Calculated properties

Formula & Space group & Functional & Remark & Formation energy [eV per atom] \\
\hline
BAl₃N₃Sb & P3m1 & DFT-HSE06 & doubtful: it includes the strain energy of another functional's geometry & -0.65 \\
Ba₂CaAu & Pmmn & DFT-PBEsol & - & -0.34 \\